Computed values

With B2GP-PLYP-D3(BJ)//ωB97X-D3(BJ), we obtain for NbF$_{5}$⁻ formation from gaseous NbF$_{5}$(PH$_{3}$) by electron-induced dipolar dissociation with loss of PH$_{3}$⁺ (remark: not checked against measurements) an E$_{th}$ (thermochemical, 0 K) of 8.41 eV.